DFT results

α-cristobalite SiO2(101) with 4.9 single silanols per nm², band of the Si-O stretch of O bonded to Hf and Si (mixed with the Hf-O stretch of O bonded to Hf and Si; one mode per cell) at the reacting site before the step Hf-O-H* + TiCl4 → Hf-O-TiCl3* + HCl (earlier: HfCl4 binds at O-H and loses Cl as HCl, then H2O replaces the grafted group's Cl with OH, releasing HCl (three times)), 1.6 nm² cell by rev-vdW-DF2 => mean bond distance of the stretching bonds 1.621 Å